Calculated properties

amorphous InGaZnO4 of low density (5.24 g/cm³), O atom (bonded to 3 Ga; 3.87 Å from the defect) at an O vacancy (charge 0; the missing O was bonded to 2 In and 1 Ga; nearest metals In at 1.7 Å, In at 1.8 Å, Ga at 2.2 Å, Ga at 2.9 Å and In at 3.4 Å) by HSE06 on r²SCAN geometries (remark: such values missed their lab check; a learned potential made the glass) → nuclear quadrupole coupling constant C_Q of ¹⁷O 4.99 MHz